formula; symmetry; case; measured; theory; incompressibility [GPa]
Mn2NiZn3; P4/mmm; -; -; MACE-MPA-0 (machine-learned potential); 114
CaLa2TiP4; P2/m; -; -; MACE-MPA-0 (machine-learned potential); 73
barium stannate (BaSnO3); Pm-3m; at a pressure of 12 GPa; BaSnO3 (cubic, Pm-3m) at ambient pressure: bulk modulus 146 GPa (ceramic); DFT (r2SCAN); 214
Nb4Ni3Rh; Pmmm; -; -; PET-OMat-S (machine-learned potential); 187
TiSeS4; P2/m; constrained to the ZrSeS4 lattice; -; PET-OMAD-S+D3(BJ) (machine-learned potential); 21
Ti2Ir2Co2CdGa; P-4m2; constrained to the Ti2Ir2Co2ZnGa lattice; -; DFT (PBEsol); 269
Ba2CdSeO6; Fm-3m; -; -; DFT (r2SCAN); 130
C12H8N2Te4; P-1; -; -; rVV10; 22
BaYO6I; P312; -; -; DFT (r2SCAN); 79
LiAcFeH6; P3m1; -; -; PET-OMat-S (machine-learned potential); 61
MnBGe; P21/m; -; -; PET-OMat-S (machine-learned potential); 163
SrIn2CdCl6; R3; -; -; DFT (r2SCAN); 22
Sc3BiN; Pm-3m; constrained to the Sc3InN lattice; -; hybrid DFT (HSE06); 118
ZrHf2S; Cmcm; -; -; DFT (r2SCAN); 131
MgCd2Sc6Ga3; C2/m; -; -; DFT (PBEsol); 77
ScMn2In4; I4/mmm; -; -; hybrid DFT (HSE06); 57
Mo2Sb3; R-3c; -; -; DFT (PBEsol); 104
WCo2; C2/m; constrained to the TaCo2 lattice; -; DFT (PBEsol); 242
Sc2H2IBr3; P3m1; -; -; PET-MAD-S 1.6+D3(BJ) (machine-learned potential); 35
Hf2AuAl; I4/mmm; -; -; PET-MAD-S 1.6 (machine-learned potential); 133
PdNi5; P-62m; -; -; EAM (force field); 154
Hf2ZrNi4Ge2Si2; Immm; -; -; DFT (r2SCAN); 178
SrCd2YTe4; P2/m; -; -; DFT (r2SCAN); 39
Sc2IrCoGa4; Amm2; -; -; SevenNet-0 (machine-learned potential); 120
ordered InAs0.4Sb0.6; R-3m; -; -; PET-OMAD-S (machine-learned potential); 56
Mg6SSeTe4; P3m1; -; -; MACE-MPA-0 (machine-learned potential); 41
ordered In0.5Sc0.5N; Pmc21; -; -; PET-OMAD-S (machine-learned potential); 136
Na2InBiCl6; R3; -; -; PET-OMat-S (machine-learned potential); 17
MgBe3S3Se; Pmm2; -; -; DFT (PBEsol); 81
Ba2IrPtIn4; Amm2; -; -; PET-OMat-S (machine-learned potential); 47
ZrPt2In5; I4/mmm; -; -; PET-OMat-S (machine-learned potential); 85
MnNi2Ga3; P4/mmm; constrained to the MnNi2Al3 lattice; -; MACE-MPA-0 (machine-learned potential); 153